DFT results

phonons alone in r²SCAN, at 300 K gives Ga₂Pt₃ (#148) an electron mean free path λ at 300 K (r2SCAN) of 10.3 nm.
isotropic Eliashberg theory in r²SCAN gives Cu₃Li₄ (#191) (spin-orbit: if heavy) a Tc (isotropic Migdal–Eliashberg) of 0.1 K.
r²SCAN+U predicts that molybdenum trioxide (MoO₃) (#193) has a magnetization M of 0.00 μB per atom.
DFT-r2SCAN predicts that RuTiYO₆ (#1) (remark: without LO-TO splitting) has a highest-frequency Γ mode without LO–TO splitting of 796 1/cm.
DFT-HSE06 gives BiLaO₄ (#15) (temperature: 300) a lattice contribution to the thermal conductivity at 300 K, maximum over all directions (Boltzmann transport, HSE06) of 2.88 W m-1 K-1, a κL,avg (300 K, isotopically pure, BTE, HSE06) of 2.46 W m-1 K-1, a τ_4ph⁻¹/τ_tot⁻¹ for heat-carrying phonons at T = 300 K (HSE06, Boltzmann equation) of 10.1 %, a thermal-conductivity-weighted median phonon mean free path at 300 K from HSE06 BTE calculations of 9.7 nm, a BTE-calculated a-axis lattice thermal conductivity κL at T = 300 K at the HSE06 level of 2.86 W m-1 K-1 and a lattice thermal conductivity along the b axis at 300 K from the Boltzmann transport equation with HSE06 of 2.11 W m-1 K-1.
r²SCANh gives WTaKO₆ (#143) a computed energy band gap of 5.20 eV.
DFT-r2SCAN predicts that AlInY (#194) has a bulk elastic modulus of 70 GPa.
DFT-r2SCAN gives Nb₂Au₃Cu₃Se₈ (#160) a ΔHf of -0.49 eV atom⁻¹.
DFT-r2SCAN gives Ba2CeCd2As4 (R-3m) a ΔHf of -1.11 eV atom⁻¹.
DFT-r2SCAN gives Nb₃Zr₃C (#227) a computed energy band gap of 0.00 eV.
r²SCAN+rVV10 predicts that the (10-14) surface of Zr2N (R-3m) has a work function φ of 3.48 eV.
r²SCAN+U gives calcium pyrovanadate (Ca₂V₂O₇) (#2) a bulk elastic modulus of 48 GPa.